DFT-r2SCAN run on (1 0 0)-oriented orthorhombic YMoN₃ surface [#33] finished: IP = 6.01 eV
DFT-r2SCAN run on (0001)-oriented rhombohedral KMgAsO₄ surface [#148] finished: IP = 5.44 eV
r2SCAN+rVV10 run on AgGaSe2 [P-4m2], (112) surface finished: IP = 5.65 eV
r2SCAN+rVV10 run on (0 0 1)-oriented monoclinic SbPO₄ surface [#11] finished: IP = 6.59 eV